Computed values

r²SCAN+rVV10 on rescaled r²SCAN geometries gives the bound P–vacancy pair, with the vacancy on the Ru site, in Al$_3$Ru$_2$ in #139 (P coordination: 4 Ru + 5 Al, one Al atom shifted from Al site to Ru site) (remark: not checked against measurements) a binding energy E$_b$ between the vacancy and the P interstitial (zero-point vibrations omitted, positive if binding is favourable) of 4.55 eV and a vacancy trap binding energy for the phosphorus interstitial (attraction positive, r2SCAN ZPVE included) of 4.57 eV. RPBE on rescaled r²SCAN geometries gives the bound P–vacancy pair, with the vacancy on the C site, in AlTi$_2$C in #194 (P adjacent to 6 Ti) (remark: not checked against measurements) a binding energy E$_b$ between the vacancy and the P interstitial (zero-point vibrations omitted, positive if binding is favourable) of 1.68 eV and a vacancy trap binding energy for the phosphorus interstitial (attraction positive, r2SCAN ZPVE included) of 1.65 eV. PBEsol on rescaled r²SCAN geometries gives the bound P–vacancy pair, with the vacancy on the C site, in TiC in #225 (P adjacent to 6 Ti) (remark: not checked against measurements; the lowest interstitial has a host atom off its site, which may take a high barrier to reach; in the undisturbed crystal it would dissolve less, bind to vacancies more strongly and perhaps move faster) a binding energy E$_b$ between the vacancy and the P interstitial (zero-point vibrations omitted, positive if binding is favourable) of 3.54 eV and a vacancy trap binding energy for the phosphorus interstitial (attraction positive, r2SCAN ZPVE included) of 3.54 eV. PBEsol on rescaled r²SCAN geometries predicts that P trapped at a vacancy of Si in TiSi2 in Cmcm (the lowest of the inequivalent Si sites, P next to 2 Si and 6 Ti) (remark: not checked against measurements; the lowest interstitial has a host atom off its site, which may take a high barrier to reach; in the undisturbed crystal it would dissolve less, bind to vacancies more strongly and perhaps move faster) has a binding energy E$_b$ between the vacancy and the P interstitial (zero-point vibrations omitted, positive if binding is favourable) of 5.54 eV and a vacancy trap binding energy for the phosphorus interstitial (attraction positive, r2SCAN ZPVE included) of 5.54 eV. PBEsol on rescaled r²SCAN geometries gives the bound P–vacancy pair, with the vacancy on the Pt site, in Al$_2$Pt in #225 (P adjacent to 8 Al) (remark: not checked against measurements; the lowest interstitial has a host atom off its site, which may take a high barrier to reach; in the undisturbed crystal it would dissolve less, bind to vacancies much more strongly and perhaps move faster) a binding energy E$_b$ between the vacancy and the P interstitial (zero-point vibrations omitted, positive if binding is favourable) of 2.31 eV and a vacancy trap binding energy for the phosphorus interstitial (attraction positive, r2SCAN ZPVE included) of 2.31 eV. PBEsol on rescaled RPBE geometries predicts that P trapped at a vacancy in Ni in Fm-3m (ferromagnetic, P next to 12 Ni) (remark: not checked against measurements) has a binding energy E$_b$ between the vacancy and the P interstitial (zero-point vibrations omitted, positive if binding is favourable) of 4.20 eV and a P–vacancy binding energy (relative to interstitial P, positive for attraction, including RPBE zero-point energy) of 4.25 eV. r2SCAN meta-GGA gives the bound P–vacancy pair, with the vacancy on the Al site, in AlCo in #221 (P with 8 Co and 6 Al neighbors) (remark: not checked against measurements; run without spin, though r2SCAN would give the crystal moments; the small cell strains the interstitial, raising its energy) a binding energy E$_b$ between the vacancy and the P interstitial (zero-point vibrations omitted, positive if binding is favourable) of 8.46 eV and an E$_b$ of interstitial P to the vacancy (with ZPE, E$_b$ > 0 for attraction) of 8.50 eV.